First-principles data

Q: What does HSE06 give for interstitial K (K_i) diffusion in polar orthorhombic hafnium oxide (1+ charge state)?
A: The migration barrier (along [1 0 0]) is 1.61 eV.